Within PET-OMat-S (machine-learned potential), Hf₃N₂Zn₂Zr [Cm, monoclinic] is found to have a bulk modulus of 131 GPa.
Within PBEsol, AlMo₃Nb₂ [R-3m, rhombohedral] is found to have a bulk modulus of 215 GPa.
Within SevenNet-l3i5 (machine-learned potential), Al₂CoLaMg [P4/mmm, tetragonal] is found to have a bulk modulus of 76 GPa.
Within PBEsol, Sc2TiPt3 [Immm] is found to have a bulk modulus of 158 GPa.
AlHfSi [Fdd2, orthorhombic] was studied in HSE06, where its bulk modulus equals 124 GPa.
Within PBEsol, Cl₆KPdRb₂ [I4/m, tetragonal] is found to have a bulk modulus of 20 GPa.
Within PBEsol, Sr2RuRhFe2Si4 [C222] is found to have a bulk modulus of 91 GPa.
KP₂Pd₂ [I4/mmm, tetragonal] was studied in BEEF-vdW, where its bulk modulus equals 34 GPa.
CdMgS₂ [I-42d, tetragonal] was studied in PBEsol, where its bulk modulus equals 59 GPa.
Within PBEsol, O₆Pb₃Sn [R-3, rhombohedral] is found to have a bulk modulus of 105 GPa.
AlNbO₄ [F-43m, cubic] was studied in PBEsol, where its bulk modulus equals 96 GPa.
CuInPtTi [F-43m, cubic] was studied in HSE06, where its bulk modulus equals 161 GPa.
Within HSE06, CoPdSc₂ [P4/mmm, tetragonal] is found to have a bulk modulus of 102 GPa.
CaMn₃O₆ [R3, rhombohedral] was studied in PBEsol, where its bulk modulus equals 146 GPa.
As₂BaCu₄ [Cmmm, orthorhombic] was studied in PBEsol, where its bulk modulus equals 72 GPa.
NNbTi [P4/nmm, tetragonal] was studied in SevenNet-l3i5 (machine-learned potential), where its bulk modulus equals 183 GPa.
YAu2Tl [Fm-3m] was studied in HSE06, where its bulk modulus equals 84 GPa.
Within HSE06, FeHfIrTl [F-43m, cubic] is found to have a bulk modulus of 194 GPa.
Within PBEsol, InMg₂NaS₂Se₂ [Fmm2, orthorhombic] is found to have a bulk modulus of 42 GPa.
Within PET-OMAD-S (machine-learned potential), Cd₄MgSSe₄ [R3m, rhombohedral] is found to have a bulk modulus of 52 GPa.
As₂Li₂PbSr [P-3m1, trigonal] was studied in PBEsol, where its bulk modulus equals 46 GPa.
Within PET-OMat-S (machine-learned potential), CuIn₂LiSe₂Te₂ [Fmm2, orthorhombic] is found to have a bulk modulus of 36 GPa.
Within PBEsol, Al₅As₄Ga₂Sb₃ [R3m, rhombohedral] is found to have a bulk modulus of 61 GPa.
Within GFN1-xTB (tight binding), As₃Ga₅NP [Cm, monoclinic] is found to have a bulk modulus of 63 GPa.
Within PET-OMat-S (machine-learned potential), Cr₂NbSi [Ama2, orthorhombic] is found to have a bulk modulus of 206 GPa.
AlInLi₂Se₄ [I-4, tetragonal] was studied in PET-MAD-S 1.6 (machine-learned potential), where its bulk modulus equals 36 GPa.
Within PBEsol, Nb₅V [C2/m, monoclinic] is found to have a bulk modulus of 182 GPa.
Within PBEsol, RhPt5 [Cmmm] is found to have a bulk modulus of 289 GPa.
AlSnTe₃ [P-31m, trigonal] was studied in optPBE-vdW, where its bulk modulus equals 22 GPa.
TeV₂ [I4/mmm, tetragonal] was studied in PET-OMat-S (machine-learned potential), where its bulk modulus equals 116 GPa.
Within rev-vdW-DF2, SnPbGe2 [P3m1] is found to have a bulk modulus of 38 GPa.
Within HSE06, CaIr₂Ti₂ [I4/mmm, tetragonal] is found to have a bulk modulus of 140 GPa.